First-principles data

Compound, System, Theory, Remark, Result
bare TiN(100) surface, "reaction MoCl5 → MoCl4* + Cl* at a full inhibitor layer of butanoic acid (bound by nPrCOOH → C4H7O2* + ½ H2; 5.6 per nm²), cell footprint 1.78 nm²", optB88-vdW//r2SCAN+rVV10, "not checked against measurements; an unconfirmed saddle; the adsorbed precursor is ionized, so this holds only at about one per cell", surface reaction barrier starting from the adsorbed state 2.28 eV
amorphous HfO2 with 6.7 OH per nm², "reaction O-H* + Hf(NMe2)4 → O-Hf(NMe2)3* + HNMe2 (Hf(NMe2)4 = tetrakis(dimethylamido)hafnium) at a full inhibitor layer of butyl(dimethylamino)dimethylsilane (bound by SiMe2(nBu)(NMe2) + H* → SiC6H15* + C2H7N; 2.5 per nm²), 1.19 nm² cell", r2SCAN+rVV10, "not checked against measurements; a surface atom is drawn up, over an unknown barrier; an unconfirmed saddle; one patch of a glass that a learned potential made", "transition-state level, with the zero of energy at the separated reactants 1.96 eV; surface reaction barrier starting from the adsorbed state 2.70 eV; change in transition-state energy on inhibition, inhibited minus uninhibited, most favourable site on each surface 4.02 eV"
Ru(0001) (clean surface), "reaction Ru(EtCp)2 → C14H17Ru* + H* (by C-H scission; Ru(EtCp)2 = bis(ethylcyclopentadienyl)ruthenium) at a full inhibitor layer of butyl(dimethylamino)dimethylsilane (bound by SiMe2(nBu)(NMe2) → SiC8H20N* + ½ H2; 1.9 per nm²), lateral cell area 1.57 nm², under 10 Pa of gas", transition-state theory on rev-vdW-DF2//r2SCAN+rVV10, "not checked against measurements; an unconfirmed saddle; the inhibitors move aside, over an unknown barrier; with estimated vibrations", Arrhenius activation energy referenced to the adsorbed state at 250 °C 0.84 eV; decadic logarithm of the rate coefficient in s⁻¹ for reaction out of the adsorbed state at 250 °C 4.8; log10 of the rate constant of the reverse reaction in s⁻¹ at 250 °C 7.8; log10 of the reaction probability per surface collision at 250 °C -8.2
amorphous SiO2 with 4.1 OH/nm², "reaction O-H* + AlH3(NMe3) → O-AlH2(NMe3)* + H2 (AlH3(NMe3) = trihydrido(trimethylamine)aluminium), cell footprint 1.45 nm²", HSE06-D3(BJ)//r2SCAN+rVV10, r2SCAN+rVV10 missed its lab check on barriers; one patch of a glass that a learned potential made; the slab has a lower form, "surface reaction barrier starting from the adsorbed state 0.52 eV; transition-state level, with the zero of energy at the separated reactants -0.76 eV"